{"formula": "UBaRb₂Se₄", "sg": "P2/m", "xc": "r2SCAN+rVV10", "magnetic moment [μB per atom]": 0.25}
{"formula": "Bi₄Pd₁₅Rh", "sg": "P4/mmm", "xc": "r2SCAN", "magnetic moment [μB per atom]": 0.00}
{"formula": "Pt₃Mn₂La", "sg": "P6/mmm", "xc": "r2SCAN", "magnetic moment [μB per atom]": 1.40}
{"formula": "Eu₂OI₂", "sg": "Ibam", "xc": "r2SCAN+rVV10", "magnetic moment [μB per atom]": 2.80}
{"formula": "FeZnCs₆O₅", "sg": "Cm", "xc": "r2SCAN+U+rVV10", "magnetic moment [μB per atom]": 0.00}
{"formula": "Ni₅CoV₂", "sg": "Pbam", "xc": "r2SCAN", "magnetic moment [μB per atom]": 0.15}
{"formula": "FeRbBr₄", "sg": "P2₁/m", "xc": "r2SCAN+U+rVV10", "magnetic moment [μB per atom]": 0.00}
{"formula": "PuBiBa₂O₆", "sg": "C2/m", "xc": "r2SCAN", "magnetic moment [μB per atom]": 0.00}
{"formula": "Ga₂AuMg₃YGd₂", "sg": "Amm2", "xc": "r2SCAN", "magnetic moment [μB per atom]": 0.00}
{"formula": "Ba2UPuO6", "sg": "I4/m", "xc": "r2SCAN+U", "magnetic moment [μB per atom]": 0.60}
{"formula": "IrNi₇", "sg": "Fm3̄m", "xc": "r2SCAN", "magnetic moment [μB per atom]": 0.76}
{"formula": "MoMg₂B₆", "sg": "P6/mmm", "xc": "r2SCAN", "magnetic moment [μB per atom]": 0.00}
{"formula": "Ti8MnAl2", "sg": "Immm", "xc": "r2SCAN", "magnetic moment [μB per atom]": 0.00}
{"formula": "ScTiCo4", "sg": "F-43m", "xc": "r2SCAN", "magnetic moment [μB per atom]": 0.66}
{"formula": "Al₂Rh₃Fe", "sg": "P4/mmm", "xc": "r2SCAN", "magnetic moment [μB per atom]": 0.73}
{"formula": "Sn₂Fe₃Ni₃Li₄O₁₆", "sg": "Cm", "xc": "r2SCAN+U", "magnetic moment [μB per atom]": 0.43}
{"formula": "La3GeSi", "sg": "Pmmn", "xc": "r2SCAN", "magnetic moment [μB per atom]": 0.19}
{"formula": "LaTcO4Br", "sg": "C2/m", "xc": "r2SCAN", "magnetic moment [μB per atom]": 0.00}
{"formula": "RhMg₂Na₃O₆", "sg": "C2/m", "xc": "r2SCAN", "magnetic moment [μB per atom]": 0.00}
{"formula": "MnNaICl₂", "sg": "P2₁/m", "xc": "r2SCAN+U+rVV10", "magnetic moment [μB per atom]": 0.00}
{"formula": "AgRb₂Br₂Cl₂", "sg": "Pmm2", "xc": "r2SCAN+rVV10", "magnetic moment [μB per atom]": 0.00}
{"formula": "Sr5InS6", "sg": "C2/m", "xc": "r2SCAN+rVV10", "magnetic moment [μB per atom]": 0.00}
{"formula": "Pd₂₀Ce₃Si₆", "sg": "Fm3̄m", "xc": "r2SCAN", "magnetic moment [μB per atom]": 0.00}
{"formula": "Mg₃EuSiN₄", "sg": "I4₁/a", "xc": "r2SCAN", "magnetic moment [μB per atom]": 0.78}
{"formula": "VNiCs₂S₄", "sg": "C2/c", "xc": "r2SCAN+rVV10", "magnetic moment [μB per atom]": 0.00}
{"formula": "NpURb₂Se₆", "sg": "Fm3̄m", "xc": "r2SCAN+rVV10", "magnetic moment [μB per atom]": 0.30}
{"formula": "MgGd₂Na₂Si₄O₁₂F₂", "sg": "P2₁/c", "xc": "r2SCAN", "magnetic moment [μB per atom]": 0.00}
{"formula": "Mo₂BaF₈", "sg": "Immm", "xc": "r2SCAN+U", "magnetic moment [μB per atom]": 0.00}
{"formula": "In₂TiSc₅", "sg": "Amm2", "xc": "r2SCAN", "magnetic moment [μB per atom]": 0.58}
{"formula": "Mn₄VNb", "sg": "F4̄3m", "xc": "r2SCAN", "magnetic moment [μB per atom]": 0.00}
{"formula": "Sc₂Sb", "sg": "I4/mmm", "xc": "r2SCAN", "magnetic moment [μB per atom]": 0.46}
{"formula": "MnTi₆Sb₂", "sg": "P6̄2m", "xc": "r2SCAN", "magnetic moment [μB per atom]": 0.00}